Computed values

When LiMn(CO3)2 in P-1 is calculated with r2SCAN+U, the average volume of lithium atoms by Bader partitioning is 3.2 Å3, the average volume of manganese atoms by Bader partitioning is 8.0 Å3, the average volume of carbon atoms by Bader partitioning is 2.9 Å3 and the average volume of oxygen atoms by Bader partitioning is 12.7 Å3.